First-principles data

With harmonic transition-state theory on optB88-vdW//rev-vdW-DF2, we obtain for the reaction CHNH2* → CHNH* + H* on Cu(111) (remark: the same calculation in rev-vdW-DF2 missed its lab check on barriers) a log10 of the forward rate constant in s⁻¹ (200 °C) of 3.2, a log10 of the forward rate constant in s⁻¹ (300 °C) of 4.9, a log10 of the forward rate constant in s⁻¹ (400 °C) of 6.2 and a log10 of the backward rate constant in s⁻¹ (300 °C, per site at unit coverages) of 5.4.

Calculations on the gas-phase reaction SnF4(NH2Me) → SnF4 + MeNH2 with a collision-limit estimate on ωB97M-V//PBE0-D3(BJ) (remark: not checked against measurements) yield a log10 of an upper bound on the high-pressure rate constant in s⁻¹ (200 °C) of 3.4, a log10 of an upper bound on the high-pressure rate constant in s⁻¹ (300 °C) of 5.9 and a log10 of an upper bound on the high-pressure rate constant in s⁻¹ (400 °C) of 7.7.